TiAl deposited on 3C-SiC(110) was studied in r2SCAN with HSE06 band edges (remark: this method failed its lab check), where its n-type Schottky barrier equals 0.40 eV and its p-type Schottky barrier equals 1.82 eV. Within r2SCAN+rVV10 with HSE06 band edges, Mg(0001) on 4H-structured SiC(10$\bar{1}$0) is found to have an n-type Schottky barrier of 1.54 eV. When Mg on SiC (6H) is measured, the Schottky barrier for electrons is 0.3 eV (n-type, Si-face, I-V). Within r2SCAN with HSE06 band edges, YGe deposited on GaAs(001) (remark: this method failed its lab check) is found to have an n-type Schottky barrier of 0.48 eV and a p-type Schottky barrier of 0.74 eV. CuAu(101) on baddeleyite-structured ZrO$_2$(001) was studied in r2SCAN+rVV10 with HSE06 band edges, where its n-type Schottky barrier equals 1.53 eV. VPt$_3$ deposited on Si(111) was studied in r2SCAN with HSE06 band edges (remark: this method failed its lab check), where its n-type Schottky barrier equals 0.70 eV and its p-type Schottky barrier equals 0.42 eV. Within r2SCAN with HSE06 band edges, Y5Si3 on Si(001), with segregated B (remark: this method failed its lab check) is found to have an n-type Schottky barrier of 0.08 eV and a p-type Schottky barrier of 1.04 eV. Sn(100) on Sc$_2$Si$_2$O$_7$(110) was studied in r2SCAN+rVV10 with HSE06 band edges, where its n-type Schottky barrier equals 1.82 eV. Within r2SCAN+rVV10 with HSE06 band edges, tetragonal FeF$_2$(101) with a rutile-type RuO$_2$(101) overlayer (remark: this method failed a lab check: a barrier's change between two metals on one substrate) is found to have an n-type Schottky barrier of 2.01 eV and a p-type Schottky barrier of 1.70 eV. the a-Al$_{0.9}$Hf$_{0.1}$O$_{1.55}$/4H-SiC insulator-semiconductor interface was studied in r2SCAN with hybrid band edges (remark: a learned potential made the glass; this method failed a lab check: barrier for electrons), where its ΔE$_c$ (Al$_{0.9}$Hf$_{0.1}$O$_{1.55}$ minus 4H-SiC) equals 0.958 eV. V(110) on SnO$_2$(100) was studied in r2SCAN+rVV10 with HSE06 band edges (remark: the interface didn't stay intact), where its n-type Schottky barrier equals -0.84 eV. Within r2SCAN+rVV10 with HSE06 band edges, monolayer MoSi$_2$N$_4$ in contact with Y(0001) (remark: this method failed a lab check: a barrier's change between two contacts, against spectra) is found to have an n-type Schottky barrier of -0.13 eV and a p-type Schottky barrier of 2.507 eV. half-Heusler LiAlSi(100) with a trigonal Co$_2$AlSi$_2$(01$\bar{1}$1) overlayer was studied in r2SCAN+rVV10 with HSE06 band edges (remark: this method failed a lab check: a barrier's change between two metals on one substrate), where its n-type Schottky barrier equals 0.28 eV and its p-type Schottky barrier equals 0.18 eV. trigonal SiO$_2$(01$\bar{1}$1) with a body-centered cubic Li(110) overlayer was studied in r2SCAN+rVV10 with HSE06 band edges (remark: this method failed a lab check: a barrier's change between two metals on one substrate), where its n-type Schottky barrier equals 1.81 eV and its p-type Schottky barrier equals 6.06 eV. tetragonal InGaAs$_2$(100) [zincblende (110)] with an orthorhombic ScSi(010) overlayer was studied in r2SCAN+rVV10 with HSE06 band edges (remark: this method failed a lab check: a barrier's change between two metals on one substrate), where its n-type Schottky barrier equals -0.04 eV and its p-type Schottky barrier equals 0.60 eV. monoclinic HfZrO$_4$(001) [ferroelectric hafnia (100)] with a cubic LuMg(100) overlayer was studied in r2SCAN+rVV10 with HSE06 band edges (remark: this method failed a lab check: a barrier's change between two metals on one substrate), where its n-type Schottky barrier equals 1.04 eV and its p-type Schottky barrier equals 4.68 eV. Within r2SCAN with HSE06 band edges, Ni$_2$Si deposited on BeTe(001) (remark: this method failed a lab check: a barrier's change between two contacts on one III–V crystal; this method failed a lab check: a barrier's change between two nitrides or other such compounds on Si or Ge) is found to have an n-type Schottky barrier of 2.20 eV and a p-type Schottky barrier of 0.21 eV.